{"formula": "Cd2Al4Se5S3", "sg": "Cm", "xc": "DFT (LDA)", "volume [Å³/atom]": 20.8}
{"formula": "Ga5As4Sb", "sg": "Imm2", "xc": "DFT (PBEsol)", "volume [Å³/atom]": 24.1}